Calculated properties

| Formula | Space group | Case | Functional | Remark | Volume [Å³/atom] |
|---|---|---|---|---|---|
| TiAl | No. 129 | under uniaxial strain of -1.5% in the [100] direction | r2SCAN | - | 16.2 |
| PtPdSi2 | No. 31 | - | PBE | - | 15.2 |
| ordered Hf0.5Zr0.25Ti0.25O2 | No. 6 | - | PET-OMAD-S+D3(BJ) (machine-learned potential) | - | 10.8 |
| CrGa4 | C2/m | +2% biaxial strain in the (001) plane | PET-OMat-S (machine-learned potential) | doubtful: it relaxed to a cell whose proportions differ from the given one's by over 8% | 15.5 |
| Ge3Sn8C3 | No. 8 | - | PBE | - | 24.3 |
| Si7C3Ge4 | No. 44 | at p = 10 GPa | PBEsol | - | 14.7 |
| MgZn6O7 | No. 12 | under uniaxial strain of -2.4% in the [010] direction | rigid-ion Morse (force field) | - | 9.0 |
| Nb2CrCo3 | No. 194 | - | PBEsol | - | 12.5 |
| Y2GaScP4 | No. 156 | at p = 3 GPa | PBE | - | 24.7 |
| ordered W0.5Mo0.5O3 | No. 6 | under uniaxial strain of +2.4% in the [010] direction | rVV10 | - | 12.9 |
| ordered Hf0.25Ti0.25Zr0.5O2 | No. 111 | under uniaxial strain of +3% in the [001] direction | PET-MAD-S 1.6 (machine-learned potential) | - | 11.0 |
| ordered PtIrSi0.5Ge1.5 | No. 6 | - | revTPSS | - | 15.4 |
| WC-type CrC | No. 187 | - | PBEsol | - | 8.0 |
| AgInBi | No. 44 | under uniaxial strain of +2% in the [010] direction | PBEsol | - | 24.1 |
| CaOsO2Se | P4/mmm | - | PBE | - | 16.9 |
| Bi2TeO6 | No. 64 | - | PBEsol | - | 13.4 |